{"compound": "Rh₂IrS₆", "space_group": "C2/m, #12", "method": "r²SCAN", "Fermi-level density of states [per eV per atom]": 0.25}
{"compound": "FeCoAlB₂", "space_group": "Amm2, #38", "method": "r²SCAN", "Fermi-level density of states [per eV per atom]": 0.43}
{"compound": "AuSbS", "space_group": "P2₁3, #198", "method": "r²SCAN", "Fermi-level density of states [per eV per atom]": 0.62}
{"compound": "Co2TiSn", "space_group": "P63/mmc", "method": "r²SCAN", "Fermi-level density of states [per eV per atom]": 0.20}
{"compound": "Ti6ZnBi2", "space_group": "P-62m", "method": "r²SCAN", "Fermi-level density of states [per eV per atom]": 0.61}
{"compound": "La₂BiNiO₆", "space_group": "P2₁/c, #14", "method": "r2SCAN+U", "Fermi-level density of states [per eV per atom]": 0.074}
{"compound": "Tb₅Rh₄Ge₁₀", "space_group": "P4/mbm, #127", "method": "r²SCAN", "Fermi-level density of states [per eV per atom]": 0.35}
{"compound": "Nb₂VSn", "space_group": "P4₂/mmc, #131", "method": "r²SCAN", "Fermi-level density of states [per eV per atom]": 1.31}
{"compound": "Ta₅Nb₄Au", "space_group": "P4/mmm, #123", "method": "r²SCAN", "Fermi-level density of states [per eV per atom]": 0.99}
{"compound": "Rb2PaWO6", "space_group": "Fm-3m", "method": "r²SCAN", "Fermi-level density of states [per eV per atom]": 0.45}
{"compound": "V2FePt8", "space_group": "C2/m", "method": "r²SCAN", "Fermi-level density of states [per eV per atom]": 0.79}
{"compound": "Mg5Al2Sb6", "space_group": "Pbam", "method": "r2SCAN+rVV10", "Fermi-level density of states [per eV per atom]": 0.080}
{"compound": "ZnIn₂Ga₃", "space_group": "Cm, #8", "method": "r²SCAN", "Fermi-level density of states [per eV per atom]": 0.31}
{"compound": "PdPtP", "space_group": "Pnma, #62", "method": "r²SCAN", "Fermi-level density of states [per eV per atom]": 0.34}
{"compound": "AgBi₂SbTe₄", "space_group": "P2/m, #10", "method": "r2SCAN+rVV10", "Fermi-level density of states [per eV per atom]": 0.50}
{"compound": "BaNp2S4", "space_group": "Cmcm", "method": "r2SCAN+rVV10", "Fermi-level density of states [per eV per atom]": 0.071}
{"compound": "Sr₃AuSn₃Bi₂", "space_group": "P6̄2m, #189", "method": "r2SCAN+rVV10", "Fermi-level density of states [per eV per atom]": 0.47}
{"compound": "La₂Cu₄AlGe₃", "space_group": "P4̄m2, #115", "method": "r²SCAN", "Fermi-level density of states [per eV per atom]": 0.37}
{"compound": "Ti₃RuIr₂", "space_group": "P4/mmm, #123", "method": "r²SCAN", "Fermi-level density of states [per eV per atom]": 0.66}
{"compound": "Ti₂NbC₃", "space_group": "Pnma, #62", "method": "r²SCAN", "Fermi-level density of states [per eV per atom]": 0.25}
{"compound": "TiCo₆Zn₅", "space_group": "P2/m, #10", "method": "r²SCAN", "Fermi-level density of states [per eV per atom]": 0.44}
{"compound": "PuBr₅Cl", "space_group": "Cm, #8", "method": "r2SCAN+rVV10", "Fermi-level density of states [per eV per atom]": 0.22}
{"compound": "SmZn₂", "space_group": "Imma, #74", "method": "r²SCAN", "Fermi-level density of states [per eV per atom]": 0.77}
{"compound": "Ca2Rh5Ga2Sb", "space_group": "P4/mbm", "method": "r²SCAN", "Fermi-level density of states [per eV per atom]": 0.37}